Computed values

bare Ru(0001), reaction Ru(EtCp)(NC4H4) → C11H12NRu* + H* (by C-H scission; Ru(EtCp)(NC4H4) = (ethylcyclopentadienyl)(pyrrolyl)ruthenium) at a full inhibitor layer of (dimethylamino)trimethylsilane (bound by SiMe3(NMe2) → SiC5H14N* + ½ H2; 1.9 per nm²), 1.57 nm² cell by r2SCAN+rVV10 (remark: the inhibitors move aside, over an unknown barrier) -> TS bond length of the reacting C–H pair 1.43 Å, TS bond length of the reacting H–Ru pair 1.66 Å, TS bond length of the reacting C–Ru pair 2.14 Å
clean (110) surface of tungsten, reaction Hf(NMe2)4 → C8H23HfN4* + H* (by C-H scission; Hf(NMe2)4 = tetrakis(dimethylamido)hafnium) at a full inhibitor layer of iodoethane (bound by EtI → C2H4* + I* + ½ H2; 2.7 per nm²), 1.48 nm² supercell by r2SCAN+rVV10 (remark: the inhibitors move aside, over an unknown barrier) -> TS bond length of the reacting C–H pair 1.70 Å, TS bond length of the reacting H–W pair 2.20 Å, TS bond length of the reacting C–W pair 3.01 Å